Calculated properties

According to HSE06 ΔSCF on r2SCAN geometries, a Zn atom (with a share of the trapped electrons; neighbours O at 1.96, 2.01 and 2.15 Å; nearest metal Ga at 2.70 Å; 2.2 Å from the defect) at interstitial H (charge -1; as a hydroxyl; nearest metals Zn at 2.2 Å, Zn at 2.4 Å, Zn at 2.5 Å, In at 3.0 Å and In at 3.1 Å) in amorphous In-Ga-Zn oxide (In:Ga:Zn = 3:2:1) (remark: not checked against measurements; a learned potential made the glass; the structure isn't a minimum in HSE06; it may ionize in a larger cell; metals trap two of the electrons, and in HSE06 such forms are almost never as stable as charge +1; without the cell's charged background, about 0.2 eV higher per unit of positive charge) has a Zn 2p BE shift vs. mean Zn BE of the defect-free film of 0.01 eV.
At the LAK on r2SCAN geometries level, an O atom (bonded to 1 In, 1 Ga and 1 Zn; 3.70 Å from the defect) at interstitial H (charge -1; as a hydroxyl; nearest metals Zn at 2.5 Å, Zn at 2.6 Å, In at 2.8 Å, Ga at 3.0 Å and In at 3.2 Å) in amorphous In-Ga-Zn oxide (In:Ga:Zn = 2:1:3) (remark: such values missed their lab check; a learned potential made the glass; it may ionize in a larger cell; metals trap two of the electrons, and in HSE06 such forms are almost never as stable as charge +1; includes a lasting rearrangement of the glass) shows an oxygen-17 quadrupolar coupling C_Q of 4.48 MHz.
At the rev-vdW-DF2//r2SCAN+rVV10 level, the reaction O-Si(SiCl3)Cl2* + N2H4 → O-Si(SiCl3)Cl(NHNH2)* + HCl (co-reactant's ligand exchange; following O-H* + Si2Cl6 → O-Si(SiCl3)Cl2* + HCl; the grafted Si is bonded to one O of the surface; SiCl3 = trichlorosilyl) on α-cristobalite SiO$_{2}$(101) with a single-silanol surface concentration of 4.9 × 10¹⁴ cm⁻² (1.63 nm² cell) (remark: r2SCAN+rVV10 missed its lab check on barriers; the saddle covers only part of the step) shows a ΔE‡ relative to the adsorbed reactants of 0.62 eV, an energy of the transition state with respect to the infinitely separated reactants of -0.39 eV and an overall E$_{a}$ (max. rise from any state to a later state, incl. desorption) of 1.01 eV.
According to rev-vdW-DF2, the band of the O-H stretch of OH bonded to Ge (one mode per cell) at the reacting site after the step O-H* + HfCl4 → O-HfCl3* + HCl on OH/H-terminated Ge(100)-(2×1) (one of each per dimer, all OH on the same side of the dimer row) (1.3 nm² cell) (remark: not checked against measurements; the product may have lower forms) has an integrated IR absorption intensity per cell, polarised along the surface normal of 18 km/mol.
According to DFT-HSE06, Mn incorporated on the Mg sublattice (MnMg) in periclase (magnesium oxide) (charge 0, spin 5/2, about Oh symmetry) has a sum of Mg atomic spin populations of 0.03 electrons, a sum of Mn atomic spin populations of 4.59 electrons and a sum of O atomic spin populations of 0.39 electrons.
According to PBEsol on r2SCAN geometries, Zn diffusing by the vacancy mechanism in Ti$_{2}$AlN [P6$_{3}$/mmc, #194] (on Al's site, paired with a vacancy of Al) (remark: the same calculation in r2SCAN missed its lab check) has an activation energy for diffusion with a frozen-in vacancy concentration of 0.79 eV.
At the ωB97X-D3(BJ) level, the reactant complex of the gas-phase abstraction Ru(C2H5)Cp(CO)2 + F → Ru(CH3CH)Cp(CO)2 + HF (doublet) shows a d(C–H) for the bond broken by the reaction of 1.10 Å, a C-H MBO (bond broken on reaction) of 0.91, a separation of the fluorine and hydrogen atoms between which the reaction forms a bond of 2.23 Å and a Mayer bond order for the fluorine–hydrogen bond established in the course of the reaction of 0.00.
At the DFT-r2SCAN level, Si_B at the perfect screw dislocation in boron nitride [F$\bar{4}$3m, #216] (Burgers vector 1/2⟨110⟩, line along ⟨110⟩, lowest core structure found, one defect per 10.2 Å of line) shows a nearest-neighbor distance of Si in bulk, q = +1 of 1.68 Å and a Löwdin charge of Si in the bulk, charge state +1 of 1.62 e.
According to RPBE on rescaled r2SCAN geometries, a freestanding nanowire (growth direction [001], diameter 0.43 nm) of titanium trialuminide [I4/mmm, #139] (D022 structure, 8 atoms per repeat, as Al6Ti2, 300 K, current along the wire) (remark: not checked against measurements; partly reconstructed from the ideal cut) has a ballistic conductance of 2.00 G₀, an area-specific ballistic conductance G$_{bal}$/A of 1.04 ×10¹⁵ S/m², a (G$_{bal}$/A)/(G$_{bal}$/A)_bulk of 2.12, an electrical conductivity normalized to the bulk value for the same constant relaxation time of 3.55 and a ratio of majority-spin to total ballistic conductance of 25 %.
At the r2SCAN+rVV10 level, polar o-Hf$_{0.5}$Zr$_{0.5}$O$_{2}$ with 6.25% of the cations replaced by Ba and 3.12% of the O sites left vacant as compensation (clamped to the polar phase's (111) plane at -2% biaxial strain, in its own lowest orientation, one quasi-random Hf15Zr15Ba2O62 cell) shows a cell volume divided by the number of cation sites of 33.35 Å3 and a (σ$_{xx}$ + σ$_{yy}$)/2 with z along the plane normal, tensile positive of -7.9 GPa.
At the HISS level, S incorporated on the O sublattice (SO) in ordered Hf$_{0.5}$Zr$_{0.5}$O$_{2}$ [Pc, #7] (on the O site with 2 Hf + 2 Zr neighbours at a mean 2.19 Å, net spin 0 μB at charge +4 and 1 μB at charge +3, in a metastable form at charge +3) (remark: it has rearranged away from the named sites; one charge is never the lowest (negative U); an unsure charge correction) shows a configuration coordinate displacement ΔQ for the +4/+3 transition of 5.58 amu^½ Å and a peak atomic displacement for the +4/+3 charge-state pair of 0.72 Å.
According to HSE06 on r2SCAN geometries, a Ga atom (bonded to 4 O; 3.91 Å from the defect) at interstitial H (charge -1; as H on metal; nearest metals Zn at 1.8 Å, In at 2.0 Å, Zn at 2.0 Å, Ga at 3.1 Å and Zn at 3.6 Å) in amorphous In-Ga-Zn oxide (In:Ga:Zn = 1:3:2) (remark: such values missed their lab check; a learned potential made the glass; usually not the lowest form at this charge; includes a lasting rearrangement of the glass) has a nuclear quadrupole coupling constant C_Q of ⁷¹Ga of 17.5 MHz.
At the TASK on r2SCAN geometries level, substitutionally Se-doped InAlP$_{2}$ (P-4m2, 3.12% of P sites, 6.8×10²⁰ cm⁻³) (ordered alloy, periodic array of neutral dopants, at the undoped r2SCAN lattice, no spin-orbit coupling) (remark: not checked against measurements) shows a ΔE$_{C}$ on doping, lowest sublevel of the split edge of -0.174 eV, a spectral weight carried by the lowest level arising from the conduction-band-edge splitting of 45 %, a shift of the second-lowest split CBM level upon doping of 0.021 eV and a Bloch spectral weight of the next-to-lowest level of the split CB edge of 50 %.
At the RPBE//rev-vdW-DF2 level, the reaction Al(N(CH3)2)2Cl* → Al(N(CH3)2)Cl* + N(CH3)2* on Al-terminated D023-ZrAl3(110) (remark: this method puts whole depositions too far uphill) shows a reaction energy with each species adsorbed separately of -0.46 eV.
At the rev-vdW-DF2 level, CH$_{3}$NCH$_{2}$CH(CH$_{3}$)O* dissociating to CH$_{3}$CHCH$_{2}$NCH$_{3}$* + O* on Al/Cu-terminated θ-CuAl$_{2}$(101) (remark: not checked against measurements; the surface itself rearranges) shows a reaction energy with each species adsorbed separately of -0.72 eV.
At the HSE06 on r2SCAN geometries level, an O atom (bonded to 4 Zn; 1.84 Å from the defect) at interstitial H (charge +1; as a hydroxyl; nearest metals Zn at 2.4 Å, Zn at 2.4 Å, Zn at 2.5 Å, Zn at 2.5 Å and Zn at 2.7 Å) in a-Ga-Zn-O (cation ratio Ga:Zn = 1:5) (remark: such values missed their lab check; a learned potential made the glass) shows an oxygen-17 quadrupolar coupling C_Q of 2.56 MHz.